DFT results

| Compound | Symmetry | Case | Method | Remark | Result |
|---|---|---|---|---|---|
| MgScPd4Ga2 | R-3m | neutral antisite Sc on the Pd sublattice (Sc_Pd) (next to 4 Ga, 3 Mg and 1 Sc), 32-site supercell, all Δμ = 0 relative to the elemental phases | PBEsol | doubtful | formation energy 0.99 eV |
| TiTa2Nb2 | C2/m | - | r2SCAN+SOC | - | density of states within about 0.2 eV of the Fermi level 1.431 states/eV per atom |
| Ti5Ge3 | P6_3/mcm | Cu-for-Ge substitution (Cu_Ge), 1 of 12 replaced | r2SCAN | - | substitution energy 1.98 eV |
| HgZnSTe | P2 | Sb-for-Te substitution (Sb_Te) (next to 1 Hg and 3 Zn), 1 of 6 replaced | rVV10 | - | calculated widest gap near the Fermi level 0.412 eV; calculated gap between filled and empty levels 0.000 eV |
| (010) V3Cu surface | Cmmm | d_slab = 3.9 Å | r2SCAN | - | work function 4.28 eV |
| LaYMg6 | P4/mmm | - | GAM | - | volume 25.3 Å³/atom |
| RuB2 | - | (100) film, about 10 Å thick, with Ir for the outermost Ru | r2SCAN+rVV10 | - | density of states within about 0.2 eV of the Fermi level 0.241 states/eV per atom |
| (100) NaCuZrTe3 surface | Pnma | d_slab = 22.1 Å | SCAN+rVV10 | - | ionization energy 3.64 eV |
| Ti3Fe2Ga | P4/mmm | - | HSE06 | - | calculated band gap 0.00 eV |
| Pt2Ni3 | R-3m | Pd substituting for Pt, 1 in 14 | PBEsol | - | density of states within about 0.4 eV of the Fermi level 1.444 states/eV per atom; spin polarisation near the Fermi level -56.23 %; net spin moment of the cell 18.6 μB; largest spin moment on one atom 0.781 μB |
| ScHfN | P3m1 | - | PET-MAD-S 1.6 (machine-learned potential) | - | elastic constant C11 238.5 GPa; elastic constant C12 74.11 GPa; elastic constant C13 53.80 GPa; elastic constant C33 257.2 GPa; elastic constant C44 -68.24 GPa |
| (0001) ScTi3In3 surface | P6_3/m | d_slab = 9.4 Å | r2SCAN+SOC | - | density of states within about 0.2 eV of the Fermi level 1.019 states/eV per atom |
| Sr2MgGa3Al4 | C222 | Si-for-Ga substitution (Si_Ga) (5-fold site), 1 of 9 replaced | r2SCAN | - | lattice constant a 6.225 Å; lattice constant b 6.261 Å; lattice constant c 11.21 Å; mean distance from the doped site to its 5 nearest neighbours 2.611 Å; change in volume per atom -0.309 % |
| Ca4S3 | R-3m | (11-20) surface, 9.9 Å film | r2SCAN | - | density of states within about 0.2 eV of the Fermi level 0.314 states/eV per atom |
| PdPt3Se8 | R-3 | - | LDA | doubtful: differences from other cells or methods may come from unequal k-meshes, smearings or other settings | shear modulus (Hill average) 37.40 GPa; Young's modulus (Hill average) 102.5 GPa; elastic constant C11 180.6 GPa; elastic constant C12 108.7 GPa; elastic constant C13 106.5 GPa; elastic constant C33 181.3 GPa |
| Ti4Mo3 | C2/m | (110) surface, 8.0 Å film | r2SCAN+SOC | - | density of states within about 0.2 eV of the Fermi level 1.161 states/eV per atom |
| (100) SrSbO2Cl surface | Cmcm | d_slab = 11.3 Å | vdW-DF2 | - | calculated smallest direct gap 1.864 eV |
| Ag8Sn3 | C2/m | Sb-for-Sn substitution (Sb_Sn) (next to 11 Ag and 1 Sn), 1 of 9 replaced | HSE06 | doubtful: it includes the strain energy of another functional's geometry | substitution energy 0.08 eV |
| BeZnTeS | Cm | - | PBEsol | - | bulk modulus 67 GPa |
| SrLa3Rh8 | R3m | neutral antisite Sr on the La sublattice (Sr_La) (next to 1 La, 12 Rh and 3 Sr), simulation box of 36 atoms | r2SCAN+SOC | - | density of states within about 0.4 eV of the Fermi level 0.778 states/eV per atom |
| V3S5 | P-1 | - | PBEsol+DMFT | - | largest lasting moment of a d shell in the paramagnet 1.914 μB; largest instantaneous moment of a d shell 2.387 μB |
| Ca2NiSn2 | C2/m | neutral antisite Ni on the Sn sublattice (Ni_Sn) (9-fold site), simulation box of 30 atoms | r2SCAN | - | mean outward shift of the defect site's first shell of neighbours -0.115 Å; largest shift of a host atom 0.164 Å |
| Ba2YMoO6 | Fm-3m | La-for-Y substitution (La_Y), 1 of 4 replaced | vdW-DF3-opt1 | - | density of states within about 0.4 eV of the Fermi level 0.378 states/eV per atom |
| V4Rh4Co | I4/mmm | - | PBEsol | - | density of states within about 0.4 eV of the Fermi level 1.067 states/eV per atom |
| (010) La6PSb5 surface | C2/m | d_slab = 20.3 Å | HSE06 | - | work function 3.86 eV |
| (110) PdSeI2 surface | P-1 | d_slab = 10.7 Å | LDA | - | electron affinity 5.33 eV |
| Ti5FeN6 | C2/m | - | r2SCAN | not the ground state | lattice constant a 5.184 Å; lattice constant b 8.972 Å; lattice constant c 5.185 Å; density 5.541 g/cm³; mean distance to the nearest neighbour 2.102 Å; β of the conventional cell 109.5 ° |
| (10-10) Cd2ZnS3 surface | P6_3mc | d_slab = 10.4 Å | r2SCAN | - | ionization energy 6.08 eV |
| (11-20) HfNbCS surface | P-6m2 | d_slab = 8.3 Å | HSE06 | - | calculated band gap 0.00 eV |
| Zr4InN3 | P6_3/mmc | neutral Zr vacancy (V_Zr) (3-fold site), simulation box of 48 atoms | r2SCAN | - | density of states within about 0.4 eV of the Fermi level 0.312 states/eV per atom |
| Ag3AuIn8 | P422 | - | PBEsol | - | density 9.166 g/cm³; mean distance to the nearest neighbour 2.899 Å; mean distance from Ag to its 10 nearest neighbours 2.914 Å; mean distance from Au to its 10 nearest neighbours 2.909 Å |
| Ni8Sn2Sb | Immm | neutral Ni vacancy (10-fold site), 33-atom cell | BEEF-vdW | - | density of states within about 0.4 eV of the Fermi level 0.782 states/eV per atom |